Relaxed structures from a DFT study of Te on Si's site at the perfect screw dislocation in Si (Fd-3m)

They can include metastable forms and reference structures, such as a clean host or a free molecule. Learned potentials proposed many of the starting structures, and made any amorphous part.

The defect in the dipole's cell (Si575Te, charge +2), relaxed in r2SCAN:
576
Lattice="20.3435 -18.8596 1.9249 19.8426 18.8596 -1.9245 0 0 15.3992" pbc="T T T"
Si 28.889 9.818 -0.953
Si 13.285 8.963 -0.698
Si 26.655 9.078 -0.732
Si 13.278 6.606 -0.631
Si 15.504 9.766 -0.554
Si 24.412 13.011 -0.574
Si 17.763 5.874 -0.462
Si 24.436 5.928 -0.528
Si 19.974 9.038 -0.493
Si 22.194 9.845 -0.534
Si 15.508 12.124 -0.521
Si 22.19 12.203 -0.483
Si 19.98 6.682 -0.449
Si 17.725 12.929 -0.445
Si 17.789 3.52 -0.321
Si 17.707 15.284 -0.313
Si 19.916 16.103 -0.292
Si 13.569 -0.455 0.047
Si 15.733 0.361 -0.031
Si 39.07 0.388 0.008
Si 19.854 18.454 -0.045
Si 5.598 0.439 0.08
Si 24.638 -3.505 0.394
Si 13.503 -2.813 0.358
Si 5.487 2.783 0.357
Si 34.552 3.489 0.396
Si 26.862 -2.698 0.548
Si 28.648 0.677 0.506
Si 32.314 2.713 0.546
Si 11.318 -3.702 0.643
Si 7.719 3.504 0.606
Si 11.306 -6.02 0.719
Si 7.71 5.878 0.701
Si 29.142 -6.683 0.84
Si 30.011 6.681 0.856
Si 30.021 9.04 0.925
Si 9.055 -6.683 1.045
Si 9.925 6.644 1.047
Si 9.925 9.007 0.967
Si 31.362 -5.927 1.179
Si 27.755 6.034 1.184
Si 12.162 9.747 1.186
Si 25.543 9.854 1.24
Si 31.37 -3.552 1.305
Si 12.204 2.674 1.347
Si 27.727 3.718 1.282
Si 14.41 5.84 1.34
Si 25.545 12.218 1.301
Si 6.764 -2.665 1.378
Si 16.631 6.641 1.437
Si 23.319 6.71 1.407
Si 16.628 8.997 1.387
Si 23.317 9.067 1.374
Si 18.847 9.803 1.431
Si 14.384 12.902 1.392
Si 4.545 -3.487 1.5
Si 33.599 -2.815 1.532
Si 25.55 2.8 1.542
Si 14.424 3.482 1.489
Si 21.102 5.904 1.482
Si 18.842 12.158 1.474
Si 21.058 12.966 1.465
Si 10.285 -0.551 1.601
Si 18.912 2.734 1.637
Si 21.122 3.548 1.616
Si 21.032 15.319 1.605
Si 33.529 -0.477 1.885
Si 23.319 -0.385 1.923
Si 2.2 0.416 1.906
Si 12.405 0.351 1.881
Si 18.984 0.384 1.9
Si 25.48 0.439 1.861
Si 35.741 0.367 1.922
Si 16.779 -0.433 1.951
Si 6.677 -0.341 2.027
Si 19.162 -16.121 2.181
Si 21.373 -15.306 2.201
Si 21.273 -3.543 2.206
Si 16.831 -2.785 2.183
Si 21.349 -12.951 2.332
Si 19.086 -6.701 2.336
Si 21.305 -5.897 2.347
Si 14.619 -3.589 2.288
Si 23.482 -2.726 2.255
Si 35.666 2.709 2.275
Si 4.363 3.572 2.283
Si 16.89 -12.214 2.374
Si 23.567 -12.151 2.406
Si 16.876 -9.857 2.424
Si 23.564 -9.793 2.438
Si 19.099 -9.057 2.38
Si 14.632 -5.943 2.419
Si 14.664 -13.008 2.468
Si 25.785 -6.634 2.511
Si 10.154 -2.774 2.511
Si 12.414 -9.086 2.625
Si 25.784 -8.989 2.575
Si 12.417 -6.738 2.631
Si 28.034 -3.503 2.586
Si 31.148 3.507 2.593
Si 28.023 -5.872 2.7
Si 8.813 2.864 2.653
Si 31.151 5.87 2.707
Si 8.711 0.559 2.93
Si 28.891 9.836 2.905
Si 7.934 -5.865 3.037
Si 28.763 0.604 2.959
Si 11.059 5.841 3.039
Si 32.515 -6.762 3.104
Si 28.895 2.915 3.127
Si 26.658 9.091 3.149
Si 7.946 -3.497 3.155
Si 30.237 -2.773 3.222
Si 11.061 3.476 3.181
Si 13.285 6.622 3.226
Si 26.649 6.738 3.166
Si 13.283 8.982 3.156
Si 24.431 5.94 3.332
Si 15.506 9.771 3.296
Si 22.191 9.838 3.314
Si 15.505 12.126 3.327
Si 24.409 13 3.265
Si 17.756 5.866 3.386
Si 19.975 6.676 3.397
Si 19.971 9.031 3.355
Si 22.188 12.195 3.364
Si 17.722 12.934 3.406
Si 34.722 -3.602 3.455
Si 3.397 -2.719 3.482
Si 15.563 2.696 3.472
Si 17.779 3.511 3.525
Si 24.44 3.586 3.463
Si 17.701 15.289 3.539
Si 36.932 -2.79 3.552
Si 22.233 2.77 3.565
Si 19.911 16.105 3.564
Si 26.727 -0.345 3.749
Si 3.243 -0.38 3.82
Si 36.895 -0.438 3.798
Si 15.605 0.354 3.827
Si 22.272 0.42 3.831
Si 39.096 0.386 3.839
Si 19.841 18.454 3.832
Si 13.38 -0.46 3.929
Si 20.088 -0.405 3.856
Si 5.408 0.434 3.898
Si 32.502 0.37 3.883
Si 22.496 -16.095 4.1
Si 18.041 -15.341 4.141
Si 17.947 -3.571 4.124
Si 20.157 -2.756 4.101
Si 24.626 -3.495 4.24
Si 13.491 -2.804 4.207
Si 30.394 -0.559 4.154
Si 5.473 2.792 4.208
Si 18.01 -12.985 4.279
Si 24.687 -12.935 4.333
Si 20.231 -12.18 4.267
Si 20.22 -9.823 4.307
Si 22.442 -9.021 4.348
Si 15.754 -6.725 4.332
Si 22.433 -6.663 4.296
Si 17.972 -5.925 4.255
Si 34.528 3.496 4.259
Si 13.542 -12.233 4.441
Si 15.759 -9.081 4.365
Si 24.655 -5.857 4.392
Si 26.844 -2.674 4.362
Si 32.307 2.693 4.408
Si 26.91 -12.157 4.503
Si 13.54 -9.881 4.503
Si 26.909 -9.802 4.515
Si 11.259 -3.524 4.458
Si 7.658 3.68 4.492
Si 11.266 -5.898 4.555
Si 7.669 5.998 4.566
Si 29.146 -6.698 4.686
Si 30.014 6.667 4.699
Si 29.139 -9.056 4.76
Si 9.93 9.012 4.814
Si 30.019 9.028 4.77
Si 9.05 -6.662 4.904
Si 9.922 6.656 4.891
Si 31.398 -6.033 5.007
Si 27.792 5.922 5.045
Si 31.418 -3.713 5.076
Si 27.784 3.558 5.149
Si 12.162 9.752 5.056
Si 25.526 9.881 5.094
Si 6.773 -2.697 5.199
Si 12.214 2.645 5.226
Si 14.41 5.827 5.191
Si 16.629 8.995 5.236
Si 23.311 9.07 5.227
Si 25.53 12.233 5.157
Si 14.387 12.9 5.247
Si 4.552 -3.503 5.338
Si 14.433 3.465 5.345
Si 21.093 5.908 5.334
Si 16.631 6.636 5.289
Si 23.309 6.714 5.261
Si 18.85 9.801 5.28
Si 18.847 12.158 5.321
Si 21.065 12.969 5.313
Si 33.598 -2.816 5.377
Si 25.564 2.797 5.389
Si 8.691 0.529 5.451
Si 18.903 2.736 5.485
Si 21.111 3.554 5.467
Si 21.043 15.325 5.45
Si 33.671 -0.458 5.703
Si 6.572 -0.374 5.732
Si 18.964 0.385 5.732
Si 25.638 0.451 5.668
Si 16.776 -0.436 5.757
Si 23.427 -0.376 5.763
Si 2.203 0.413 5.807
Si 35.834 0.364 5.771
Si 12.302 0.321 5.876
Si 19.171 -16.125 6.028
Si 21.382 -15.315 6.048
Si 16.824 -2.785 6.025
Si 14.614 -3.594 6.134
Si 21.279 -3.535 6.06
Si 23.492 -2.719 6.108
Si 35.682 2.704 6.111
Si 4.359 3.57 6.139
Si 21.354 -12.96 6.18
Si 16.887 -12.209 6.227
Si 19.1 -9.051 6.232
Si 19.089 -6.696 6.19
Si 21.308 -5.89 6.198
Si 14.665 -13.007 6.328
Si 23.573 -12.159 6.256
Si 16.878 -9.852 6.276
Si 23.563 -9.804 6.286
Si 14.632 -5.947 6.26
Si 12.408 -9.084 6.447
Si 25.79 -9.026 6.417
Si 12.408 -6.727 6.433
Si 25.78 -6.664 6.352
Si 28.002 -3.521 6.392
Si 8.822 2.751 6.36
Si 31.123 3.494 6.443
Si 28.005 -5.886 6.537
Si 10.164 -2.883 6.504
Si 31.137 5.863 6.56
Si 30.363 -0.592 6.658
Si 28.888 9.822 6.749
Si 10.267 -0.578 6.781
Si 7.917 -5.859 6.896
Si 30.249 -2.903 6.909
Si 11.042 5.84 6.883
Si 32.517 -6.758 6.978
Si 7.917 -3.495 7.034
Si 11.03 3.473 7.003
Si 26.643 6.744 6.971
Si 13.287 8.957 7.005
Si 26.652 9.089 6.974
Si 28.907 2.791 7.068
Si 13.279 6.602 7.072
Si 15.505 9.765 7.146
Si 24.412 13.011 7.129
Si 17.762 5.874 7.24
Si 24.433 5.934 7.175
Si 19.973 9.039 7.209
Si 22.193 9.846 7.168
Si 15.509 12.122 7.176
Si 22.19 12.203 7.218
Si 34.721 -3.606 7.293
Si 3.417 -2.721 7.325
Si 15.58 2.703 7.333
Si 24.441 3.58 7.308
Si 19.979 6.683 7.253
Si 17.726 12.928 7.254
Si 36.928 -2.789 7.409
Si 22.231 2.769 7.407
Si 17.789 3.521 7.381
Si 17.707 15.282 7.384
Si 19.916 16.102 7.409
Si 32.39 0.327 7.564
Si 22.275 0.417 7.642
Si 13.57 -0.454 7.748
Si 3.375 -0.379 7.68
Si 20.072 -0.405 7.688
Si 26.624 -0.385 7.69
Si 36.886 -0.441 7.675
Si 15.734 0.362 7.672
Si 39.072 0.387 7.709
Si 19.856 18.453 7.655
Si 5.599 0.439 7.78
Si 20.15 -2.754 7.949
Si 28.734 0.552 7.884
Si 22.491 -16.094 7.962
Si 18.048 -15.337 7.985
Si 17.939 -3.566 7.972
Si 18.016 -12.984 8.125
Si 20.234 -12.18 8.112
Si 22.431 -6.67 8.145
Si 17.965 -5.922 8.105
Si 24.627 -3.516 8.086
Si 13.504 -2.812 8.059
Si 5.487 2.783 8.057
Si 34.528 3.476 8.089
Si 24.688 -12.935 8.193
Si 20.221 -9.826 8.155
Si 15.753 -9.08 8.216
Si 22.442 -9.025 8.195
Si 15.745 -6.723 8.183
Si 24.653 -5.873 8.234
Si 26.845 -2.706 8.21
Si 32.31 2.651 8.214
Si 13.527 -12.224 8.291
Si 11.319 -3.7 8.344
Si 7.719 3.504 8.306
Si 26.904 -12.139 8.402
Si 13.524 -9.86 8.351
Si 26.904 -9.79 8.391
Si 11.307 -6.019 8.419
Si 7.71 5.878 8.401
Si 29.141 -6.696 8.524
Si 30.013 6.679 8.55
Si 29.141 -9.056 8.61
Si 30.022 9.037 8.624
Si 9.055 -6.68 8.746
Si 9.925 6.643 8.747
Si 9.925 9.007 8.665
Si 31.369 -5.964 8.855
Si 31.392 -3.609 8.896
Si 27.761 6.017 8.875
Si 12.162 9.745 8.888
Si 25.543 9.856 8.947
Si 12.203 2.675 9.048
Si 27.748 3.698 8.951
Si 14.409 5.841 9.044
Si 25.545 12.219 9.005
Si 6.764 -2.665 9.079
Si 16.631 6.642 9.139
Si 23.319 6.712 9.11
Si 16.627 8.998 9.088
Si 23.317 9.068 9.077
Si 18.847 9.803 9.133
Si 14.384 12.9 9.09
Si 4.546 -3.486 9.202
Si 33.593 -2.821 9.22
Si 25.567 2.798 9.232
Si 14.424 3.483 9.191
Si 21.102 5.905 9.185
Si 18.841 12.158 9.175
Si 21.058 12.966 9.166
Si 10.286 -0.55 9.301
Si 18.913 2.735 9.34
Si 21.123 3.549 9.32
Si 21.032 15.32 9.305
Si 33.503 -0.473 9.481
Si 25.494 0.437 9.539
Si 23.33 -0.384 9.621
Si 2.202 0.415 9.607
Si 12.405 0.352 9.582
Si 18.984 0.385 9.608
Si 35.723 0.364 9.603
Si 16.779 -0.433 9.655
Si 6.677 -0.341 9.727
Si 19.161 -16.122 9.881
Si 21.372 -15.307 9.901
Si 21.274 -3.544 9.906
Si 16.831 -2.785 9.885
Si 23.484 -2.726 9.949
Si 21.347 -12.953 10.032
Si 19.086 -6.702 10.036
Si 21.305 -5.897 10.046
Si 14.619 -3.589 9.989
Si 35.658 2.706 9.963
Si 4.364 3.572 9.983
Si 16.884 -12.219 10.072
Si 23.566 -12.153 10.106
Si 16.875 -9.861 10.123
Si 23.561 -9.796 10.137
Si 19.097 -9.058 10.079
Si 14.632 -5.943 10.119
Si 14.66 -13.021 10.164
Si 25.78 -6.642 10.204
Si 28.013 -3.526 10.239
Si 10.155 -2.773 10.211
Si 12.414 -9.087 10.324
Si 25.782 -8.996 10.272
Si 12.417 -6.739 10.331
Si 31.157 3.493 10.251
Si 28.019 -5.89 10.385
Si 28.753 0.589 10.371
Si 8.813 2.865 10.353
Si 31.153 5.858 10.398
Si 8.711 0.56 10.631
Si 28.892 9.831 10.604
Si 7.934 -5.865 10.738
Si 11.059 5.844 10.741
Si 32.516 -6.765 10.797
Si 30.251 -2.878 10.814
Si 28.919 2.874 10.781
Si 26.662 9.078 10.849
Si 7.947 -3.496 10.855
Si 11.061 3.478 10.881
Si 13.283 6.627 10.929
Si 26.659 6.72 10.862
Si 13.28 8.988 10.862
Si 24.437 5.935 11.031
Si 15.505 9.773 10.997
Si 22.191 9.838 11.015
Si 15.503 12.13 11.027
Si 24.408 13.001 10.967
Si 34.723 -3.603 11.138
Si 17.756 5.867 11.087
Si 19.974 6.676 11.098
Si 19.97 9.032 11.056
Si 22.188 12.195 11.065
Si 17.72 12.936 11.107
Si 36.932 -2.79 11.249
Si 3.397 -2.719 11.183
Si 30.503 -0.608 11.241
Si 15.563 2.695 11.173
Si 17.778 3.511 11.226
Si 24.453 3.58 11.155
Si 17.7 15.291 11.239
Si 22.244 2.767 11.264
Si 19.91 16.106 11.263
Si 26.782 -0.356 11.403
Si 3.244 -0.379 11.521
Si 36.885 -0.437 11.478
Si 15.604 0.354 11.529
Si 22.291 0.418 11.535
Si 32.553 0.392 11.543
Si 39.091 0.386 11.534
Si 19.837 18.456 11.529
Si 13.379 -0.461 11.63
Si 20.101 -0.404 11.56
Si 5.409 0.435 11.598
Si 22.497 -16.095 11.8
Si 18.035 -15.344 11.839
Si 17.951 -3.571 11.824
Si 20.162 -2.755 11.802
Si 24.633 -3.495 11.932
Si 13.49 -2.805 11.908
Si 5.474 2.793 11.908
Si 18.007 -12.987 11.976
Si 24.688 -12.934 12.033
Si 20.229 -12.181 11.966
Si 20.219 -9.824 12.006
Si 22.443 -9.021 12.047
Si 15.755 -6.726 12.031
Si 22.435 -6.662 11.995
Si 17.973 -5.925 11.955
Si 26.859 -2.68 12.033
Si 34.525 3.493 11.954
Si 13.541 -12.237 12.135
Si 15.759 -9.082 12.064
Si 24.659 -5.858 12.087
Si 32.294 2.705 12.093
Si 26.911 -12.155 12.204
Si 13.54 -9.884 12.202
Si 26.909 -9.8 12.214
Si 11.258 -3.526 12.158
Si 7.659 3.682 12.193
Si 11.266 -5.9 12.255
Si 7.67 6.001 12.266
Si 29.142 -6.691 12.381
Si 30.018 6.656 12.391
Si 29.139 -9.052 12.459
Si 9.928 9.021 12.516
Si 30.02 9.02 12.468
Si 9.051 -6.665 12.604
Si 9.922 6.662 12.591
Si 31.395 -6.027 12.7
Si 31.429 -3.695 12.745
Si 27.805 5.886 12.737
Si 27.808 3.505 12.833
Si 12.157 9.772 12.759
Si 25.529 9.875 12.79
Si 6.773 -2.696 12.899
Si 12.213 2.645 12.925
Si 14.409 5.827 12.891
Si 16.628 8.996 12.936
Si 23.312 9.067 12.926
Si 25.531 12.229 12.856
Si 14.386 12.904 12.949
Si 4.552 -3.502 13.039
Si 14.432 3.465 13.044
Si 21.095 5.907 13.032
Si 16.63 6.637 12.989
Si 23.312 6.71 12.958
Si 18.849 9.803 12.98
Si 18.846 12.16 13.021
Si 21.064 12.97 13.013
Si 33.611 -2.825 13.076
Si 25.577 2.788 13.082
Si 21.042 15.326 13.15
Si 8.691 0.53 13.15
Si 18.906 2.735 13.183
Si 21.116 3.552 13.163
Si 33.686 -0.469 13.381
Si 6.572 -0.373 13.432
Si 18.967 0.383 13.43
Si 25.701 0.446 13.352
Si 16.777 -0.437 13.456
Si 23.47 -0.376 13.458
Si 2.2 0.415 13.505
Si 35.847 0.369 13.463
Si 12.3 0.321 13.575
Si 19.169 -16.125 13.724
Si 21.381 -15.315 13.746
Si 16.824 -2.786 13.724
Si 14.614 -3.595 13.833
Si 21.29 -3.533 13.759
Si 23.508 -2.717 13.807
Si 35.683 2.708 13.806
Si 4.36 3.571 13.839
Si 21.354 -12.959 13.879
Si 16.885 -12.211 13.926
Si 19.1 -9.051 13.932
Si 19.092 -6.695 13.889
Si 21.313 -5.889 13.898
Si 14.661 -13.009 14.025
Si 23.574 -12.158 13.956
Si 16.878 -9.853 13.975
Si 23.563 -9.802 13.986
Si 14.631 -5.949 13.96
Si 12.408 -9.088 14.145
Si 25.791 -9.024 14.118
Si 12.408 -6.73 14.132
Si 25.776 -6.662 14.054
Si 27.965 -3.524 14.097
Si 8.822 2.752 14.059
Si 28.006 -5.894 14.243
Si 10.164 -2.884 14.204
Si 31.123 3.494 14.151
Si 31.134 5.866 14.263
Te 30.324 -0.498 14.373
Si 10.266 -0.579 14.48
Si 7.918 -5.861 14.595
Si 30.236 -3.055 14.632
Si 11.042 5.841 14.582
Si 32.506 -6.729 14.691
Si 7.916 -3.496 14.733
Si 11.03 3.474 14.702
Si 26.649 6.728 14.66
Si 28.906 2.811 14.813
Si 34.721 -3.602 15.004
Si 3.416 -2.72 15.024
Si 15.58 2.702 15.03
Si 24.446 3.573 15.001
Si 36.928 -2.786 15.11
Si 22.235 2.766 15.103
Si 22.289 0.413 15.332
Si 32.601 0.417 15.337
Si 3.374 -0.377 15.379
Si 20.081 -0.405 15.382
Si 26.638 -0.375 15.42
Si 36.882 -0.438 15.381
Si 20.155 -2.755 15.646
Si 22.491 -16.093 15.661
Si 18.051 -15.335 15.684
Si 17.942 -3.566 15.67
Si 18.016 -12.981 15.823
Si 20.235 -12.179 15.811
Si 22.435 -6.664 15.846
Si 17.966 -5.922 15.804
Si 24.689 -12.933 15.893
Si 20.223 -9.823 15.854
Si 15.753 -9.081 15.915
Si 22.445 -9.021 15.896
Si 15.745 -6.724 15.882
Si 24.659 -5.865 15.94
Si 13.527 -12.225 15.99
Si 26.905 -12.135 16.102
Si 13.523 -9.86 16.05
Si 26.905 -9.785 16.093
Si 29.143 -9.047 16.314
